Calculated properties

compound	symmetry	system	theory	density of states within about 0.2 eV of the Fermi energy [states/eV per atom]
(112̄0) GeIrLa surface	#194	6.4 Å slab	r²SCAN	0.979